First-principles data

At the r2SCAN on HSE06 geometries level, the complex formed by a silicon monovacancy and interstitial hydrogen in zinc-blende Si₀.₅Ge₀.₅ (an ordered alloy, charge -1, spin 1, about C3v symmetry, nucleus: Ge with 4 Si at 2.40 to 2.42 Å, 4.09 Å from the atom with the most spin, mean of 6 alike) (remark: the isotropic part lacks core polarization) shows an isotropic ⁷³Ge hyperfine constant of -5.00 MHz and a b(⁷³Ge) (hyperfine tensor with A∥ = a + 2b) of -0.95 MHz.